Relaxed structures from a DFT study of Al(CH3CH(CH2)CH3)(CH3O) adsorbed on Al-terminated D023-ZrAl3(110)

They can include metastable forms and reference structures, such as a clean host or a free molecule. Learned potentials proposed many of the starting structures, and made any amorphous part.

A slab (Al67C5H12OZr18), relaxed in rev-vdW-DF2 with the first 48 atoms held:
103
Lattice="12.1265 0 0 -0.2084 12.1247 0 0 0 27.5" pbc="T T F"
Al 6.063 0 6
Al 0.993 1.01 6
Al 8.05 2.021 6
Al 2.979 3.031 6
Al 10.036 4.042 6
Al 4.966 5.052 6
Al -0.104 6.062 6
Al 6.952 7.073 6
Al 1.882 8.083 6
Al 8.938 9.094 6
Al 3.869 10.104 6
Al 10.925 11.114 6
Al 3.529 0.505 7.417
Zr 10.662 1.439 7.417
Zr 5.437 2.602 7.417
Al 0.444 3.537 7.417
Al 7.502 4.546 7.417
Zr 2.508 5.481 7.417
Zr 9.41 6.644 7.417
Al 4.416 7.579 7.417
Al 11.474 8.588 7.417
Zr 6.481 9.523 7.417
Zr 1.256 10.685 7.417
Al 8.389 11.62 7.417
Al 6.063 0 8.834
Al 0.993 1.01 8.834
Al 8.05 2.021 8.834
Al 2.979 3.031 8.834
Al 10.036 4.042 8.834
Al 4.966 5.052 8.834
Al -0.104 6.062 8.834
Al 6.952 7.073 8.834
Al 1.882 8.083 8.834
Al 8.938 9.094 8.834
Al 3.869 10.104 8.834
Al 10.925 11.114 8.834
Zr 3.451 0.581 10.25
Al 10.584 1.516 10.25
Al 5.515 2.525 10.25
Zr 0.522 3.46 10.25
Zr 7.423 4.623 10.25
Al 2.43 5.558 10.25
Al 9.488 6.567 10.25
Zr 4.495 7.502 10.25
Zr 11.396 8.665 10.25
Al 6.403 9.599 10.25
Al 1.334 10.608 10.25
Zr 8.467 11.543 10.25
Al 6.067 0.001 11.58
Al 8.047 2.012 11.622
Al 10.029 4.042 11.571
Al -0.103 6.065 11.585
Al 1.881 8.081 11.585
Al 3.87 10.102 11.583
Al 1.002 1.023 11.714
Al 2.967 3.021 11.712
Al 4.992 5.068 11.744
Al 6.939 7.06 11.723
Al 8.95 9.108 11.725
Al 10.905 11.103 11.724
Zr 1.256 10.672 13.049
Zr 10.659 1.458 13.054
Zr 5.446 2.565 13.063
Zr 2.513 5.479 13.062
Zr 9.42 6.644 13.05
Zr 6.47 9.525 13.061
Al 7.476 4.576 13.324
Al 3.433 0.558 13.357
Al 0.504 3.485 13.378
Al 4.489 7.508 13.412
Al 11.407 8.656 13.422
Al 8.424 11.6 13.419
Al 10.088 4.066 14.206
Al -0.094 6.072 14.237
Al 1.884 8.079 14.24
Al 3.855 10.089 14.234
Al 5.803 12.084 14.217
Al 8.146 2.067 14.379
Al 0.993 1.023 14.537
Al 2.943 3.045 14.529
Al 10.903 11.115 14.55
Al 4.982 5.037 14.595
Al 6.946 7.03 14.559
Al 8.941 9.115 14.551
Al 5.723 2.384 15.884
O 7.576 2.268 16.161
H 3.7 0.034 16.591
H 9.363 2.213 17.22
H 8.551 3.815 17.18
C 8.391 2.726 17.255
H 5.993 11.955 17.349
C 3.46 0.233 17.652
H 2.537 0.835 17.673
C 4.884 2.331 17.695
H 3.94 2.907 17.661
H 3.037 11.388 18.129
H 7.888 2.494 18.203
C 4.614 0.957 18.345
H 5.555 2.923 18.349
C 5.863 0.072 18.373
H 6.699 0.562 18.894
H 5.454 11.241 18.883
H 4.31 1.13 19.396

A slab (Al67C5H12OZr18), relaxed in rev-vdW-DF2 with the first 48 atoms held:
103
Lattice="12.1265 0 0 -0.2084 12.1247 0 0 0 27.5" pbc="T T F"
Al 6.063 0 6
Al 0.993 1.01 6
Al 8.05 2.021 6
Al 2.979 3.031 6
Al 10.036 4.042 6
Al 4.966 5.052 6
Al -0.104 6.062 6
Al 6.952 7.073 6
Al 1.882 8.083 6
Al 8.938 9.094 6
Al 3.869 10.104 6
Al 10.925 11.114 6
Al 3.529 0.505 7.417
Zr 10.662 1.439 7.417
Zr 5.437 2.602 7.417
Al 0.444 3.537 7.417
Al 7.502 4.546 7.417
Zr 2.508 5.481 7.417
Zr 9.41 6.644 7.417
Al 4.416 7.579 7.417
Al 11.474 8.588 7.417
Zr 6.481 9.523 7.417
Zr 1.256 10.685 7.417
Al 8.389 11.62 7.417
Al 6.063 0 8.834
Al 0.993 1.01 8.834
Al 8.05 2.021 8.834
Al 2.979 3.031 8.834
Al 10.036 4.042 8.834
Al 4.966 5.052 8.834
Al -0.104 6.062 8.834
Al 6.952 7.073 8.834
Al 1.882 8.083 8.834
Al 8.938 9.094 8.834
Al 3.869 10.104 8.834
Al 10.925 11.114 8.834
Zr 3.451 0.581 10.25
Al 10.584 1.516 10.25
Al 5.515 2.525 10.25
Zr 0.522 3.46 10.25
Zr 7.423 4.623 10.25
Al 2.43 5.558 10.25
Al 9.488 6.567 10.25
Zr 4.495 7.502 10.25
Zr 11.396 8.665 10.25
Al 6.403 9.599 10.25
Al 1.334 10.608 10.25
Zr 8.467 11.543 10.25
Al 6.055 -0.001 11.624
Al 8.051 2.015 11.575
Al 10.038 4.042 11.585
Al 12.021 6.06 11.586
Al 1.88 8.083 11.586
Al 3.87 10.108 11.57
Al 1.009 1.023 11.726
Al 2.969 3.013 11.725
Al 4.98 5.062 11.719
Al 6.943 7.059 11.711
Al 8.957 9.119 11.744
Al 10.913 11.101 11.722
Zr 10.662 1.45 13.051
Zr 5.456 2.598 13.057
Zr 2.497 5.481 13.052
Zr 9.409 6.648 13.061
Zr 6.447 9.531 13.057
Zr 1.26 10.674 13.06
Al 8.419 11.597 13.322
Al 3.509 0.539 13.421
Al 0.513 3.471 13.423
Al 7.45 4.602 13.375
Al 4.478 7.482 13.371
Al 11.405 8.658 13.408
Al 8.073 2.071 14.214
Al 10.046 4.051 14.237
Al 12.02 6.065 14.24
Al 1.871 8.07 14.237
Al 3.832 10.052 14.198
Al 6.109 0.098 14.388
Al 4.981 5.051 14.55
Al 6.972 7.031 14.528
Al 1.014 1.013 14.552
Al 2.98 3.009 14.551
Al 8.928 9.108 14.594
Al 10.883 11.106 14.558
Al 6.291 9.806 15.858
O 6.099 11.636 16.171
H 4.257 7.816 16.715
H 3.635 10.211 17.229
C 6.581 0.308 17.337
H 6.002 1.241 17.28
H 7.655 0.549 17.388
H 6.709 7.935 17.538
C 6.008 8.792 17.543
C 4.562 8.269 17.682
H 2.549 9.059 18.033
C 3.591 9.412 17.99
H 6.078 11.87 18.234
H 6.274 9.383 18.44
H 5.118 6.324 18.501
C 4.456 7.17 18.744
H 3.427 6.785 18.823
H 3.835 9.871 18.964
H 4.753 7.558 19.732

A slab (Al67C5H12OZr18), relaxed in rev-vdW-DF2 with the first 48 atoms held:
103
Lattice="12.1265 0 0 -0.2084 12.1247 0 0 0 27.5" pbc="T T F"
Al 6.063 0 6
Al 0.993 1.01 6
Al 8.05 2.021 6
Al 2.979 3.031 6
Al 10.036 4.042 6
Al 4.966 5.052 6
Al -0.104 6.062 6
Al 6.952 7.073 6
Al 1.882 8.083 6
Al 8.938 9.094 6
Al 3.869 10.104 6
Al 10.925 11.114 6
Al 3.529 0.505 7.417
Zr 10.662 1.439 7.417
Zr 5.437 2.602 7.417
Al 0.444 3.537 7.417
Al 7.502 4.546 7.417
Zr 2.508 5.481 7.417
Zr 9.41 6.644 7.417
Al 4.416 7.579 7.417
Al 11.474 8.588 7.417
Zr 6.481 9.523 7.417
Zr 1.256 10.685 7.417
Al 8.389 11.62 7.417
Al 6.063 0 8.834
Al 0.993 1.01 8.834
Al 8.05 2.021 8.834
Al 2.979 3.031 8.834
Al 10.036 4.042 8.834
Al 4.966 5.052 8.834
Al -0.104 6.062 8.834
Al 6.952 7.073 8.834
Al 1.882 8.083 8.834
Al 8.938 9.094 8.834
Al 3.869 10.104 8.834
Al 10.925 11.114 8.834
Zr 3.451 0.581 10.25
Al 10.584 1.516 10.25
Al 5.515 2.525 10.25
Zr 0.522 3.46 10.25
Zr 7.423 4.623 10.25
Al 2.43 5.558 10.25
Al 9.488 6.567 10.25
Zr 4.495 7.502 10.25
Zr 11.396 8.665 10.25
Al 6.403 9.599 10.25
Al 1.334 10.608 10.25
Zr 8.467 11.543 10.25
Al 8.052 2.03 11.62
Al 10.031 4.04 11.585
Al 12.02 6.063 11.586
Al 1.883 8.085 11.585
Al 3.868 10.101 11.585
Al 5.862 12.123 11.57
Al 1.002 1.019 11.705
Al 2.972 3.022 11.708
Al 4.987 5.065 11.722
Al 6.941 7.058 11.725
Al 8.952 9.106 11.723
Al 10.898 11.098 11.742
Zr 5.44 2.584 13.048
Zr 2.508 5.495 13.047
Zr 6.471 9.523 13.05
Zr 10.654 1.476 13.074
Zr 9.42 6.64 13.062
Zr 1.251 10.685 13.059
Al 8.415 11.588 13.334
Al 3.466 0.558 13.387
Al 0.54 3.485 13.359
Al 7.467 4.566 13.412
Al 4.484 7.511 13.419
Al 11.405 8.651 13.404
Al 10.088 4.083 14.227
Al -0.09 6.075 14.24
Al 1.88 8.087 14.24
Al 3.858 10.094 14.236
Al 5.8 12.098 14.205
Al 7.935 1.978 14.375
Al 1.026 0.994 14.515
Al 2.987 3.024 14.518
Al 4.988 5.052 14.547
Al 6.947 7.05 14.55
Al 8.947 9.132 14.557
Al 10.916 11.113 14.585
Al 10.327 1.626 15.881
O 8.487 1.795 16.164
H 0.39 3.723 16.679
H 1.031 1.32 17.004
H 6.713 1.919 17.237
H 7.5 0.306 17.255
C 7.678 1.393 17.284
C 0.774 3.35 17.643
C 11.12 1.562 17.703
H 1.853 3.57 17.679
C 0.494 1.859 17.824
H 10.91 0.539 18.077
H 8.196 1.655 18.216
H 10.561 2.242 18.375
H 0.285 3.93 18.445
C 1.088 1.344 19.138
H 0.935 0.26 19.244
H 2.169 1.546 19.197
H 0.603 1.839 19.996

A slab (Al67C5H12OZr18), relaxed in rev-vdW-DF2 with the first 48 atoms held:
103
Lattice="12.1265 0 0 -0.2084 12.1247 0 0 0 27.5" pbc="T T F"
Al 6.063 0 6
Al 0.993 1.01 6
Al 8.05 2.021 6
Al 2.979 3.031 6
Al 10.036 4.042 6
Al 4.966 5.052 6
Al -0.104 6.062 6
Al 6.952 7.073 6
Al 1.882 8.083 6
Al 8.938 9.094 6
Al 3.869 10.104 6
Al 10.925 11.114 6
Al 3.529 0.505 7.417
Zr 10.662 1.439 7.417
Zr 5.437 2.602 7.417
Al 0.444 3.537 7.417
Al 7.502 4.546 7.417
Zr 2.508 5.481 7.417
Zr 9.41 6.644 7.417
Al 4.416 7.579 7.417
Al 11.474 8.588 7.417
Zr 6.481 9.523 7.417
Zr 1.256 10.685 7.417
Al 8.389 11.62 7.417
Al 6.063 0 8.834
Al 0.993 1.01 8.834
Al 8.05 2.021 8.834
Al 2.979 3.031 8.834
Al 10.036 4.042 8.834
Al 4.966 5.052 8.834
Al -0.104 6.062 8.834
Al 6.952 7.073 8.834
Al 1.882 8.083 8.834
Al 8.938 9.094 8.834
Al 3.869 10.104 8.834
Al 10.925 11.114 8.834
Zr 3.451 0.581 10.25
Al 10.584 1.516 10.25
Al 5.515 2.525 10.25
Zr 0.522 3.46 10.25
Zr 7.423 4.623 10.25
Al 2.43 5.558 10.25
Al 9.488 6.567 10.25
Zr 4.495 7.502 10.25
Zr 11.396 8.665 10.25
Al 6.403 9.599 10.25
Al 1.334 10.608 10.25
Zr 8.467 11.543 10.25
Al 6.061 -0.001 11.585
Al 8.049 2.027 11.574
Al 10.045 4.042 11.624
Al -0.105 6.058 11.569
Al 1.885 8.083 11.585
Al 3.87 10.106 11.586
Al 1.004 1.029 11.725
Al 2.964 3.019 11.726
Al 4.979 5.065 11.722
Al 6.935 7.047 11.744
Al 8.948 9.107 11.712
Al 10.911 11.104 11.719
Zr 10.644 1.443 13.057
Zr 5.437 2.592 13.051
Zr 2.505 5.492 13.06
Zr 9.445 6.635 13.056
Zr 6.483 9.518 13.061
Zr 1.268 10.685 13.052
Al 7.472 4.569 13.322
Al 3.46 0.571 13.423
Al 0.465 3.501 13.42
Al 4.487 7.508 13.409
Al 11.414 8.684 13.372
Al 8.442 11.563 13.375
Al 8.026 1.97 14.214
Al -0.066 6.114 14.196
Al 1.895 8.096 14.236
Al 3.872 10.101 14.24
Al 5.845 12.115 14.237
Al 9.99 3.943 14.386
Al 8.92 9.135 14.53
Al 0.993 1.032 14.551
Al 2.959 3.029 14.552
Al 5.008 5.06 14.559
Al 6.965 7.058 14.595
Al 10.91 11.115 14.551
Al 9.609 6.36 15.857
O 9.793 4.528 16.168
H 11.702 8.296 16.718
H 0.128 5.878 17.2
H 10.092 2.792 17.269
C 9.524 3.731 17.336
H 8.448 3.503 17.399
C 9.923 7.367 17.541
H 9.252 8.247 17.537
C 11.386 7.841 17.682
C 0.195 6.665 17.973
H 1.248 6.985 18.019
H 9.836 4.288 18.23
H 9.638 6.783 18.438
H 10.895 9.792 18.527
C 11.531 8.923 18.756
H 0.446 9.274 18.836
H -0.061 6.2 18.94
H 11.227 8.532 19.741

A slab (Al67C5H12OZr18), relaxed in rev-vdW-DF2 with the first 48 atoms held:
103
Lattice="12.1265 0 0 -0.2084 12.1247 0 0 0 27.5" pbc="T T F"
Al 6.063 0 6
Al 0.993 1.01 6
Al 8.05 2.021 6
Al 2.979 3.031 6
Al 10.036 4.042 6
Al 4.966 5.052 6
Al -0.104 6.062 6
Al 6.952 7.073 6
Al 1.882 8.083 6
Al 8.938 9.094 6
Al 3.869 10.104 6
Al 10.925 11.114 6
Al 3.529 0.505 7.417
Zr 10.662 1.439 7.417
Zr 5.437 2.602 7.417
Al 0.444 3.537 7.417
Al 7.502 4.546 7.417
Zr 2.508 5.481 7.417
Zr 9.41 6.644 7.417
Al 4.416 7.579 7.417
Al 11.474 8.588 7.417
Zr 6.481 9.523 7.417
Zr 1.256 10.685 7.417
Al 8.389 11.62 7.417
Al 6.063 0 8.834
Al 0.993 1.01 8.834
Al 8.05 2.021 8.834
Al 2.979 3.031 8.834
Al 10.036 4.042 8.834
Al 4.966 5.052 8.834
Al -0.104 6.062 8.834
Al 6.952 7.073 8.834
Al 1.882 8.083 8.834
Al 8.938 9.094 8.834
Al 3.869 10.104 8.834
Al 10.925 11.114 8.834
Zr 3.451 0.581 10.25
Al 10.584 1.516 10.25
Al 5.515 2.525 10.25
Zr 0.522 3.46 10.25
Zr 7.423 4.623 10.25
Al 2.43 5.558 10.25
Al 9.488 6.567 10.25
Zr 4.495 7.502 10.25
Zr 11.396 8.665 10.25
Al 6.403 9.599 10.25
Al 1.334 10.608 10.25
Zr 8.467 11.543 10.25
Al 6.065 0.002 11.585
Al 8.049 2.019 11.585
Al 10.042 4.041 11.571
Al -0.102 6.071 11.622
Al 1.878 8.082 11.58
Al 3.868 10.105 11.583
Al 1.006 1.024 11.723
Al 2.954 3.015 11.744
Al 4.978 5.062 11.712
Al 6.944 7.06 11.713
Al 8.958 9.105 11.724
Al 10.913 11.099 11.725
Zr 6.481 9.535 13.049
Zr 10.652 1.439 13.05
Zr 5.432 2.604 13.062
Zr 2.5 5.518 13.064
Zr 9.413 6.625 13.054
Zr 1.267 10.683 13.061
Al 0.469 3.507 13.325
Al 3.456 0.576 13.412
Al 7.442 4.598 13.378
Al 4.513 7.525 13.357
Al 11.44 8.607 13.418
Al 8.457 11.552 13.422
Al 6.061 0.004 14.24
Al 8.04 2.011 14.237
Al 9.985 4.017 14.207
Al 1.935 8.124 14.216
Al 3.882 10.119 14.234
Al 11.926 6.016 14.379
Al 5.003 5.038 14.528
Al 6.953 7.06 14.536
Al 8.96 9.093 14.55
Al 1 1.053 14.559
Al 2.963 3.046 14.595
Al 10.922 11.093 14.551
Al 2.222 5.7 15.885
O 0.368 5.819 16.161
H 4.273 8.031 16.588
H 11.51 4.29 17.197
H 10.709 5.898 17.22
C 11.678 5.378 17.261
H 1.773 8.269 17.336
H 3.997 5.167 17.667
C 3.059 5.753 17.698
H 5.422 7.221 17.677
C 4.507 7.834 17.651
H 4.731 8.803 18.124
H 0.056 5.617 18.206
C 3.342 7.126 18.343
H 2.38 5.171 18.352
C 2.104 8.026 18.363
H 1.258 7.547 18.881
H 2.312 8.981 18.87
H 3.64 6.954 19.395
